Computed values

formula & system & method & remark & segregation energy from an interstitial site in bulk Ru (negative if bound) [eV] \\
\hline
O at the (10-12)[1-210] symmetric tilt grain boundary in hcp Ru & substituting on the most open Ru site, one solute atom per 0.69 nm² & DFT-r2SCAN & this method missed its lab check; the solute relaxes over 1 Å off that site & -0.06 \\